Calculations on the (1 0 0) surface of CaIrSn (space group P4/nmm) (11.0 Å film) with PBEsol yield a density of states within about 0.2 eV of the Fermi energy of 0.597 states/eV per atom.

With PBEsol, we obtain for Zr2WGe2 (space group P4/mbm) a C33 of 253.2 GPa, a C44 of 129.9 GPa, a Poisson's ratio (Voigt–Reuss–Hill average) of 0.253, a longitudinal wave speed c_L in a polycrystal of 5.638 km/s, a transverse acoustic velocity v_T in polycrystalline form of 3.244 km/s and an elastic Debye temperature θ_D of 414.1 K.

With HSE06, we obtain for Ca_Nb (5-fold site) in gamma-Nb₄N₃ (space group I4/mmm) (1 in 20) an energy of substitution of 0.8 eV.

Calculations on the (1 1 0) surface of AgAu₃Sn (space group C2/c) (9.1 Å film) with HISS yield a computed band gap of 0.0 eV.